Computed values

NbMoPt2 in Pm, (001) plane strained biaxially by +2%, remaining dimensions unchanged / LAK / DOS within ~0.2 eV of EF 0.820 states/eV per atom
CoNi2Si6 in P-3m1 / WC / DOS within ~0.2 eV of EF 0.199 states/eV per atom